First-principles data

optB88-vdW//rev-vdW-DF2 run on dissociation of adsorbed Ir(C2H5)Cl2 into adsorbed Ir(C2H4)Cl2 and H on Ir(111) (remark: the same calculation in rev-vdW-DF2 missed its lab check; further bonds break past the saddle) finished: forward barrier E_a,fwd, referenced to the adsorbed reactant = 0.08 eV
optB88-vdW//rev-vdW-DF2 run on Cp–SiH bond cleavage in adsorbed cyclo[CH(SiH)CHCHCHCH] on Si-terminated tetragonal MoSi2(112) (both fragments adsorbed) (remark: the same calculation in rev-vdW-DF2 missed its lab check; the surface itself rearranges; the saddle has no imaginary mode on a rigid slab) finished: forward barrier E_a,fwd, referenced to the adsorbed reactant = 0.65 eV